Task: estimate the r2SCAN+rVV10 result for the band of the antisymmetric C-H stretch of CH2 bonded to C and S (mixed with the antisymmetric C-H stretch of CH3 bonded to C; one mode per cell) at the reacting site after the step OH* + EtSH → SEt* + H2O on hydroxylated monoclinic HfO2(-111) with terminal and bridging OH densities of 2.3 and 2.3 nm⁻² respectively (slab model with a cell area of 1.3 nm²) (remark: the product may have lower forms).
Answer: mean length of the stretching bonds 1.092 Å, Cartesian force constant between the bond's two atoms (along the bond) 30.4 eV/Å² and share of the named motion in the band 71 %

Q: What does HSE06 (relaxed in HSE06) give for substitutional N at the O site in low-density amorphous InGaZnO4 (ρ = 5.24 g/cm³) (on a host O site, original nearest neighbours Zn (2.02 Å), Zn (2.04 Å), In (2.22 Å) and In (2.23 Å)) (remark: a learned potential made the glass; not checked against measurements, and a related check on crystals missed; one site in one model; includes a lasting rearrangement of the glass)?
A: The transition level below conduction band (+1/0) is 0.95 eV, the transition level above valence band (+1/-1) is 1.60 eV and the transition level above valence band (+1/0) is 1.77 eV.